Simulation summary

PET-OMat-S (machine-learned potential) gives a neutral iridium vacancy defect in SrIrIn6 [Pmma, No. 51] (32-atom cell, from the pure elements) an energy of formation of 0.9 eV.

mBEEF predicts that V3Ru [Fm-3m, No. 225] (remark: doubtful: it includes the strain energy of another functional's geometry) has a heat of formation of -0.4 eV/atom.

rVV10 gives neutral antisite molybdenum on the tantalum sublattice (site 2 of 3) in Ta3MoS7Se [R3m, No. 160] (36-atom cell, from the pure elements) an energy of formation of 0.6 eV.

MS0 predicts that MnFe2Ni3 [P4/mmm, No. 123] has an average DOS within approximately ±0.4 eV of the Fermi level of 0.699 states/eV per atom, a DOS spin polarization near EF of -19.90 % and a largest local magnetic moment (spin contribution) of 3.287 μB.